DFT results

SnF4(s) (I4/mmm), etch reaction SnF4(s) + 3 HI(g) → SnFI3(g) + 3 HF(g) | rev-vdW-DF2//r2SCAN+rVV10 (remark: only r2SCAN+rVV10 has a lab check's verdict) | overall reaction energy per atom removed -0.52 eV
α-AlF3(01-12) at its sixfold site, reaction Al* + 3 F* + NH3(g) → Al vacancy + AlF3(NH3)(g) at a top Al atom (originally bonded to 6 F), 1.92 nm² cell | ωB97M-V//r2SCAN+rVV10 (remark: not checked against measurements) | overall reaction energy per atom removed 3.73 eV
BaF2(111) surface, reaction Ba* + 2 F* + 2 pyridine(g) → Ba vacancy + BaF2(py)2(g) (py = pyridine) at a top Ba atom (originally bonded to 7 F), 1.48 nm² cell | ωB97M-V//r2SCAN+rVV10 (remark: not checked against measurements) | overall reaction energy per atom removed 4.70 eV
CuCl2(s) (C2/m), etch reaction CuCl2(s) + 2 Htfac(g) → Cu(tfac)2(g) + 2 HCl(g) (tfac = trifluoroacetylacetonate) | HSE06-D3(BJ)//r2SCAN+rVV10 (remark: only r2SCAN+rVV10 has a lab check's verdict) | overall reaction energy per atom removed 1.67 eV